Calculated properties

aqueous species Mg(C2HO4)(H2O)4⁺, octahedral, singlet, ligand bound by 2 carboxyl O, protonated at carboxyl O; ligand, in any protonation state: oxalate; ωB97M-V/SMD//B3LYP-D4 with 12 explicit outer waters; total outer-water charge (IAO): 0.43 e
aqueous [MoO2(C2HO4)2(H2O)], octahedral, singlet, ligand bound by 3 carboxyl O, protonated at carboxyl O ×2; ligand, in any protonation state: oxalate; ωB97M-V/SMD//B3LYP-D4 with 12 explicit outer waters; total outer-water charge (IAO): 0.34 e
[Al(C6H4O2)3]3- (solvent: water), octahedral, singlet, ligand bound by 6 phenolic O; ligand, in any protonation state: catecholate; ωB97M-V/SMD//B3LYP-D4 with 12 explicit outer waters; total outer-water charge (IAO): -0.72 e